Within DFT-LDA, a (010)-oriented double perovskite ScCa₂SbO₆ surface (slab thickness = 11.3 Å) (remark: doubtful: it includes the strain energy of another functional's geometry) is found to have a specific surface energy of 1.58 J/m2.
WPt₄ intermetallic in I4/m was studied in GGA-PBEsol, where its near-Fermi-level density of states (DOS, window half-width ≈ 0.2 eV) equals 0.854 states/eV per atom, its VRH shear modulus G equals 125.9 GPa, its E_VRH equals 332.4 GPa, its C11 equals 451.6 GPa, its C12 equals 221.7 GPa and its C13 equals 246.7 GPa.